When cesium platinum iodide (Fm-3m, No. 225) (light: sun, lifetime: 1, gap: HSE06, bands: semilocal) is calculated with a photovoltaic cell's simulation (drift-diffusion, with HSE06's gap and AMSET on r2SCAN's bands), the PCE under solar illumination is 4.1 %, the open-circuit voltage under solar illumination is 0.40 V, the short-circuit photocurrent normalised to incident solar power is 155 mA/W and the fill factor under solar illumination is 67 %.

When Pt<sub>2</sub>K<sub>2</sub>Rb<sub>7</sub>C<sub>4</sub>I<sub>5</sub> (C2/m, No. 12) (light: sun, lifetime: 1, gap: HSE06, bands: semilocal) is calculated with a photovoltaic cell's simulation (drift-diffusion, with HSE06's gap and AMSET on r2SCAN's bands), the PCE under solar illumination is 17.2 %, the open-circuit voltage under solar illumination is 0.83 V, the short-circuit photocurrent normalised to incident solar power is 264 mA/W and the fill factor under solar illumination is 79 %.

We ran a photovoltaic cell's simulation (drift-diffusion, with HSE06's gap and AMSET on r2SCAN's bands) on InZn<sub>2</sub>PTe<sub>2</sub> (Imm2, No. 44) (light: sun, lifetime: 1, gap: HSE06, bands: semilocal) and found that its PCE under solar illumination is 19.0 %, its open-circuit voltage under solar illumination is 0.99 V, its short-circuit photocurrent normalised to incident solar power is 234 mA/W and its fill factor under solar illumination is 82 %.

When monoclinic germanium arsenide is calculated with a photovoltaic cell's simulation (drift-diffusion, with HSE06's gap and AMSET on r2SCAN's bands), the PCE under solar illumination is 8.1 %, the fill factor under solar illumination is 63 %, the short-circuit photocurrent normalised to incident solar power is 395 mA/W and the open-circuit voltage under solar illumination is 0.33 V.

When SnAlGaMgAs<sub>4</sub> (Pc, No. 7) is calculated with a photovoltaic cell's simulation (drift-diffusion, with HSE06's gap and AMSET on r2SCAN's bands), the PCE under solar illumination is 17.5 %, the fill factor under solar illumination is 77 %, the short-circuit photocurrent normalised to incident solar power is 333 mA/W and the open-circuit voltage under solar illumination is 0.68 V.

When AlCdSbSe (Pca2<sub>1</sub>, No. 29) is calculated with a photovoltaic cell's simulation (drift-diffusion, with HSE06's gap and AMSET on r2SCAN's bands), the PCE under solar illumination is 17.7 %, the fill factor under solar illumination is 80 %, the short-circuit photocurrent normalised to incident solar power is 242 mA/W and the open-circuit voltage under solar illumination is 0.91 V.

When Na<sub>7</sub>K<sub>2</sub>Sb<sub>3</sub> (P-3m1, No. 164) (light: sun, lifetime: 1, gap: HSE06, bands: semilocal) is calculated with a photovoltaic cell's simulation (drift-diffusion, with HSE06's gap and AMSET on r2SCAN's bands), the PCE under solar illumination is 15.0 %, the open-circuit voltage under solar illumination is 0.58 V, the short-circuit photocurrent normalised to incident solar power is 357 mA/W and the fill factor under solar illumination is 73 %.

We ran a photovoltaic cell's simulation (drift-diffusion, with HSE06's gap and AMSET on r2SCAN's bands) on ordered Ga<sub>0.8</sub>Al<sub>0.2</sub>As (I-4m2, No. 119) (light: sun, lifetime: 1, gap: HSE06, bands: semilocal) and found that its PCE under solar illumination is 19.6 %, its open-circuit voltage under solar illumination is 0.88 V, its short-circuit photocurrent normalised to incident solar power is 278 mA/W and its fill factor under solar illumination is 80 %.